DFT results

| Crystal | System | Theory | Remark | Energy change on adsorption of the intact molecule (negative if bound) [eV] |
|---|---|---|---|---|
| a-HfO2 with a surface OH coverage of 6.7 per nm² | HfCl4 adsorbed on a full inhibitor layer of ethanol (bound by EtOH + OH* → C2H5O* + H2O; 5.9 per nm²), 1.19 nm² periodic slab model | rev-vdW-DF2//r²SCAN+rVV10 | not checked against measurements; one patch of a glass that a learned potential made | -0.48 |
| bare (100) face of TiN | tetrakis(dimethylamido)zirconium adsorbed on a full inhibitor layer of butanethiol (bound by BuSH → C4H9S* + ½ H2; 5.6 per nm²), less one molecule per cell,, 1.78 nm² periodic slab model | r²SCAN+rVV10 | not checked against measurements; its electronic state is in doubt; the reference layer relaxed to a lower form | -0.63 |
| a-SiO2 with a surface OH coverage of 4.1 per nm² | (cyclopentadienyl)tris(dimethylamido)hafnium adsorbed on a full inhibitor layer of butyl(dimethylamino)dimethylsilane (bound by SiMe2(nBu)(NMe2) + H* → SiC6H15* + C2H7N; 2.1 per nm²), less one molecule per cell,, 1.45 nm² periodic slab model | HSE06-D3(BJ)//r²SCAN+rVV10 | not checked against measurements; one patch of a glass that a learned potential made; the slab has a lower form | -1.10 |
| bare Ru(0001) | (cyclopentadienyl)tris(dimethylamido)hafnium adsorbed on a full inhibitor layer of butylamine (bound by BuNH2 → C4H10N* + ½ H2; 2.5 per nm²), less one molecule per cell,, 1.57 nm² cell | rev-vdW-DF2//r²SCAN+rVV10 | not checked against measurements | -1.70 |
| bare molybdenum(110) | MoCl5 adsorbed on a full inhibitor layer of butyl(dimethylamino)dimethylsilane (bound by SiMe2(nBu)(NMe2) → SiC8H20N* + ½ H2; 2.0 per nm²), less one molecule per cell,, 1.54 nm² periodic slab model | r²SCAN+rVV10 | not checked against measurements | -6.77 |
| amorphous Si3N4 with 4.3 NH2 and 4.3 NH per nm² | bis(ethylcyclopentadienyl)ruthenium adsorbed on a full inhibitor layer of acetylacetone (enol) (bound by Hacac + NH2* → C5H7O2* + NH3; 3.4 per nm²), less one molecule per cell,, 1.16 nm² cell | rev-vdW-DF2//r²SCAN+rVV10 | not checked against measurements; one patch of a glass that a learned potential made; the slab has a lower form | -0.76 |
| bare tungsten(110) | bis(cyclopentadienyl)dimethylhafnium adsorbed on a full inhibitor layer of butanethiol (bound by BuSH → C4H9* + S* + ½ H2; 2.7 per nm²), less one molecule per cell,, 1.48 nm² periodic slab model | rev-vdW-DF2//r²SCAN+rVV10 | not checked against measurements | -1.10 |
| bare copper(111) | MoCl5 adsorbed on a full inhibitor layer of acetylacetone (enol) (bound by Hacac → C5H7O2* + ½ H2; 2.7 per nm²), less one molecule per cell,, 1.48 nm² periodic slab model | optB88-vdW//r²SCAN+rVV10 | not checked against measurements | -3.20 |
| amorphous Al2O3 with 7.2 OH per nm² | butyltrihydroxysilane adsorbed, 1.11 nm² cell | optB88-vdW//r²SCAN+rVV10 | not checked against measurements; one patch of a glass that a learned potential made; the slab has a lower form | -2.11 |
| amorphous Si2N2O surface terminated with 1.7 NH2, 3.4 OH and 3.4 NH groups per nm² | Si3H8 adsorbed, 1.18 nm² periodic slab model | optB88-vdW//r²SCAN+rVV10 | not checked against measurements; one patch of a glass that a learned potential made; the slab has a lower form | -0.72 |
| bare (100) face of TiC | HfCl4 adsorbed, 1.21 nm² periodic slab model | optB88-vdW//r²SCAN+rVV10 | not checked against measurements | -2.68 |
| 2×1-reconstructed Si(100) with both atoms of each dimer terminated by one Cl apiece | butanethiol adsorbed, 1.18 nm² periodic slab model | HSE06-D3(BJ)//r²SCAN+rVV10 | not checked against measurements | -0.39 |